| formula | symmetry | measured | method | result |
|---|---|---|---|---|
| LiVS2 (lithium vanadium disulfide) | P-3m1 | - | r²SCAN+rVV10 | enthalpy of formation -1.38 eV atom⁻¹ |
| intermetallic LaPtGa | P2_13 | - | DFT-r2SCAN | enthalpy of formation -1.07 eV atom⁻¹ |
| Sc2Se3 (scandium(III) selenide) | Fddd | density = 4.55 g/cm³ (Sc2S3 type, orthorhombic, 298 K), cohesive energy = 4.91 eV per atom (heats of formation) | DFT-r2SCAN | volumetric mass density 4.48 g/cm³; cohesive energy per atom 5.10 eV atom⁻¹ |
| Ca3Cu4Si | Cmcm | - | DFT-r2SCAN | volumetric mass density 4.26 g/cm³; energy above the convex hull of competing phases 59 meV per atom; cohesive energy per atom 3.53 eV atom⁻¹; Fermi-level density of states 0.39 per eV per atom |
| B6CuSi | C2/m | - | DFT-HSE06 | computed lowest direct bandgap 1.54 eV |
| niobium ruthenium silicide NbRuSi | Ima2 | - | DFT-r2SCAN | total magnetic moment per atom 0.00 μB/atom |
| Ag3Mn2F7 | Amm2 | - | r²SCAN+U | volumetric mass density 5.54 g/cm³; energy above the convex hull of competing phases 61 meV per atom |
| thallium mercury oxide TlHgO | C2/m | - | r²SCAN+rVV10 | computed band gap Eg 0.71 eV |